Computed values

Zr$_3$Bi$_2$Ga in Cmcm was studied in DFT (PBEsol), where its elastic-constant Debye temperature T$_D$ equals 227.6 K.